{"compound": "AlInS3", "space_group": "R3m", "method": "r2SCAN+D3(BJ)", "ΔE_f [eV atom⁻¹]": -0.99}
{"compound": "CuRbC2", "space_group": "P42/mmc, #131", "method": "GGA-PBEsol", "ΔE_f [eV atom⁻¹]": 0.36}
{"compound": "Ga6CoBa", "space_group": "P4/mmm, #123", "method": "SevenNet-0 (machine-learned potential)", "ΔE_f [eV atom⁻¹]": -0.35}
{"compound": "V4AuAlSi2", "space_group": "P-6m2", "method": "RPA@r2SCAN", "ΔE_f [eV atom⁻¹]": 0.14}
{"compound": "Sc2Ge3", "space_group": "Immm", "method": "optPBE-vdW", "remark": "doubtful: it includes the strain energy of another functional's geometry", "ΔE_f [eV atom⁻¹]": -0.62}
{"compound": "Hf2Mn", "space_group": "I4/mmm", "method": "RPA@r2SCAN", "ΔE_f [eV atom⁻¹]": -0.03}
{"compound": "CrTa4ZrB6", "space_group": "P2/m", "method": "optB86b-vdW", "remark": "doubtful: it includes the strain energy of another functional's geometry", "ΔE_f [eV atom⁻¹]": -0.49}
{"compound": "Mn3Mg4S6Se", "space_group": "R3m, #160", "method": "SevenNet-0 (machine-learned potential)", "ΔE_f [eV atom⁻¹]": -1.01}